Simulation summary

crystal & space group & functional & widest phononic band gap [cm⁻¹] \\
\hline
Bi6GeTe10 & R-3m & r²SCAN+rVV10 & 0 \\
Ti3C2N & Immm & r²SCAN & 10 \\